{"compound": "pyrite-type ZnO2", "system": "+3% uniaxial strain along [110], other dimensions held", "method": "r2SCAN", "median optical transition energy [eV]": 9.798, "strain energy per atom [meV/atom]": 6.402, "uniaxial stress (tension positive) [GPa]": 7.072}
{"compound": "Pd3TeSSe4", "space_group": "P3m1", "system": "+1% biaxial strain in the (0001) plane", "method": "r2SCAN+D3(BJ)", "out-of-plane strain normal to (0001) [%]": -1.249}